Computed values

formula	case	functional	remark	result
(101) surface of α-cristobalite SiO2 with 4.9 Q³ silanols/nm²	band of the bend of OH bonded to Ga (2 modes per cell) at the reacting site before the step Ga-O-H* + HfCl4 → Ga-O-HfCl3* + HCl (earlier: GaMe3 binds at O-H and loses Me as CH4, then H2O replaces the grafted group's Me with OH, releasing CH4 (twice)), 1.6 nm² surface cell	rev-vdW-DF2	such values missed their lab check in r2SCAN+rVV10	harmonic wavenumber (intensity-weighted mean) 880 cm-1
bare Mo(110)	band of the Si-H stretch of SiH bonded to four Mo (one mode per cell) at the reacting site after the step SiH3* → SiH2* + H* (earlier: SiH4 dissociates at its bond to H), 1.1 nm² cell	r²SCAN+rVV10	such values missed their lab check in r2SCAN+rVV10; the product may have lower forms	harmonic wavenumber 2182 cm-1; anharmonic wavenumber (Morse estimate) 2102 cm-1; harmonic wavenumber with D in place of H 1571 cm-1